Computed values

r2SCAN on HSE06 geometries predicts that C on O's site next to interstitial H in bixbyite In2O3 (space group Ia-3) (charge 0, spin 1/2, about C1 symmetry, nucleus: In with 5 O at 2.15 to 2.26 Å, 1 C at 2.16 Å and 1 H at 2.41 Å, 2.16 Å from the atom with the most spin) (remark: this charge is never the stable one) has a CQ(¹¹⁵In) of -294 MHz and a spin density integrated over the atom's Voronoi cell of 0.010 electrons.